Computed values

CuZn2MnS4 (space group I-42m)
functional: r²SCAN
average net Bader charge per Cu atom: 0.63 e
average net Bader charge per Zn atom: 0.95 e
average net Bader charge per Mn atom: 1.25 e
average net Bader charge per S atom: -0.95 e